First-principles data

| crystal | case | functional | remark | result |
|---|---|---|---|---|
| polar Pca2₁ Hf0.5Zr0.5O2 with cation-site fractions of 6.25% Ga and 6.25% P | stress-free, one quasi-random Hf14Zr14Ga2P2O64 cell, single domain, axis 1 the long one and 3 along the polarization as counted from fluorite | r2SCAN+rVV10 | not checked against measurements; functionals disagree widely | piezoelectric coefficient e33 -0.78 C/m2 |
| cation–anion codoped Pca2₁ Hf0.5Zr0.5O2 (Y on 3.12% of cation sites, F on 1.56% of anion sites) | stress-free, one quasi-random Zr16Hf15YO63F cell, single domain, axis 1 the long one and 3 along the polarization as counted from fluorite | LDA | not checked against measurements | piezoelectric coefficient e33 -1.58 C/m2; piezoelectric coefficient e31 -1.19 C/m2; piezoelectric coefficient e32 -1.50 C/m2; piezoelectric coefficient e15 -0.17 C/m2; piezoelectric coefficient e24 0.73 C/m2 |
| cation-deficient wurtzite ZnO with 6.25% of cation sites vacant to compensate Y on 12.5% of cation sites | stress-free, one quasi-random Zn39Y6O48 cell, single domain | PBEsol | not checked against measurements | piezoelectric coefficient e33 1.50 C/m2; piezoelectric coefficient e31 -0.28 C/m2; piezoelectric coefficient e15 -0.37 C/m2; e31,eff of a substrate-clamped thin film -0.98 C/m2 |
| polar orthorhombic (Pca21) Hf0.5Zr0.5O2 with Ga on 3.12% of the cation sites and F on 1.56% of the anion sites | stress-free, one quasi-random Zr16Hf15GaO63F cell, single domain, axis 1 the long one and 3 along the polarization as counted from fluorite | LDA | not checked against measurements | piezoelectric coefficient e33 -1.66 C/m2; piezoelectric coefficient e31 -1.46 C/m2; piezoelectric coefficient e32 -1.56 C/m2; piezoelectric coefficient e15 -0.27 C/m2; piezoelectric coefficient e24 0.73 C/m2 |
| polar Pca2₁ Hf0.75Zr0.25O2 containing Gd on 6.25% of cation sites together with compensating O-site vacancies on 1.56% of O sites | stress-free, one quasi-random Hf23Zr7Gd2O63 cell, single domain, axis 1 the long one and 3 along the polarization as counted from fluorite | PBEsol | not checked against measurements | piezoelectric coefficient e33 -1.35 C/m2; piezoelectric coefficient e31 -1.30 C/m2; piezoelectric coefficient e32 -1.44 C/m2; piezoelectric coefficient e15 -0.19 C/m2; piezoelectric coefficient e24 0.68 C/m2 |
| polar orthorhombic (Pca21) HfO2 with S on 1.56% of the anion sites | stress-free, Hf32O63S cell, single domain, axis 1 the long one and 3 along the polarization as counted from fluorite | r2SCAN | not checked against measurements | piezoelectric coefficient e33 -1.39 C/m2; piezoelectric coefficient e31 -1.81 C/m2; piezoelectric coefficient e32 -1.51 C/m2; piezoelectric coefficient e15 -0.29 C/m2; piezoelectric coefficient e24 0.66 C/m2 |
| wz-GaN with a cation-site Fe concentration of 4.17% | stress-free, one quasi-random Ga46Fe2N48 cell, single domain | PBEsol | not checked against measurements | piezoelectric coefficient e33 0.74 C/m2; piezoelectric coefficient e31 -0.42 C/m2; piezoelectric coefficient e15 -0.28 C/m2; e31,eff of a substrate-clamped thin film -0.61 C/m2 |
| polar Pca2₁ Hf0.75Zr0.25O2 containing Ba on 6.25% of cation sites together with compensating O-site vacancies on 3.12% of O sites | stress-free, one quasi-random Hf23Zr7Ba2O62 cell, single domain, axis 1 the long one and 3 along the polarization as counted from fluorite | r2SCAN+rVV10 | not checked against measurements | piezoelectric coefficient e33 -1.53 C/m2; piezoelectric coefficient e31 -1.53 C/m2; piezoelectric coefficient e32 -1.86 C/m2; piezoelectric coefficient e15 -0.30 C/m2; piezoelectric coefficient e24 0.48 C/m2 |
| polar Pca2₁ HfO2 containing La on 12.5% of cation sites together with compensating O-site vacancies on 3.12% of O sites | (001) film at +2% biaxial strain, one quasi-random Hf28La4O62 cell, single domain, axis 1 the long one and 3 along the polarization as counted from fluorite | r2SCAN+rVV10 | not checked against measurements; the polar phase is strongly distorted | piezoelectric coefficient e33 -1.20 C/m2; piezoelectric coefficient e31 -1.84 C/m2; piezoelectric coefficient e32 -1.57 C/m2; piezoelectric coefficient e15 -0.19 C/m2; piezoelectric coefficient e24 0.36 C/m2 |
| polar Pca2₁ HfO2 with cation-site fractions of 6.25% Ba and 6.25% W | stress-free, one quasi-random Hf28Ba2W2O64 cell, single domain, axis 1 the long one and 3 along the polarization as counted from fluorite | HSE06 | not checked against measurements | piezoelectric coefficient e33 -2.26 C/m2; piezoelectric coefficient e31 -4.01 C/m2; piezoelectric coefficient e32 -1.90 C/m2; piezoelectric coefficient e15 -0.62 C/m2; piezoelectric coefficient e24 0.38 C/m2 |
| cation–anion codoped Pca2₁ Hf0.5Zr0.5O2 (Al on 6.25% of cation sites, H on 3.12% of anion sites) | stress-free, one quasi-random Hf15Zr15Al2O62H2 cell, single domain, axis 1 the long one and 3 along the polarization as counted from fluorite | PBEsol | not checked against measurements | piezoelectric coefficient e33 -1.48 C/m2; piezoelectric coefficient e31 -1.51 C/m2; piezoelectric coefficient e32 -1.49 C/m2; piezoelectric coefficient e15 -0.26 C/m2; piezoelectric coefficient e24 0.78 C/m2 |
| cation-deficient wurtzite ZnO with 4.17% of cation sites vacant to compensate Zr on 4.17% of cation sites | stress-free, one quasi-random Zn44Zr2O48 cell, single domain | PBEsol | not checked against measurements; the gap is narrow, which makes responses unsure | piezoelectric coefficient e33 1.00 C/m2; piezoelectric coefficient e31 -0.60 C/m2; piezoelectric coefficient e15 -0.46 C/m2; e31,eff of a substrate-clamped thin film -1.19 C/m2 |
| cation-deficient wurtzite Zn0.67Mg0.33O with 2.08% of cation sites vacant to compensate La on 4.17% of cation sites | stress-free, one quasi-random Zn29Mg16La2O48 cell, single domain | PBEsol | not checked against measurements | piezoelectric coefficient e33 1.56 C/m2; piezoelectric coefficient e31 -0.46 C/m2; piezoelectric coefficient e15 -0.41 C/m2; e31,eff of a substrate-clamped thin film -1.32 C/m2 |